Calculated properties

- BaBeGeO4 in Cm: DFT-PBEsol average volume per atom 14 Å³ per atom